[r2SCAN and HSE06] Mg3CuO4 (Cmmm, no. 65): highest polar longitudinal frequency = 733 cm-1